Calculations on an interstitial H atom in LuTlTe2 (R-3m) (in the growth environment that most promotes this defect) with r2SCAN+rVV10 with HSE06 band edges yield a formation energy with Fermi level at valence band top (charge +1) of 2.26 eV, a formation energy with Fermi level at valence band top (charge 0) of 1.61 eV and a formation energy with Fermi level at valence band top (charge -1) of 1.62 eV.
Calculations on O on Te's site in ZnTe (P63mc) (site 2b at 1/3 2/3 0.84, in the growth that favours it most) with r2SCAN+rVV10 with HSE06 band edges yield a formation energy with Fermi level at valence band top (charge 0) of 1.61 eV, a formation energy with Fermi level at valence band top (charge -1) of 3.42 eV and a formation energy with Fermi level at valence band top (charge -2) of 5.59 eV.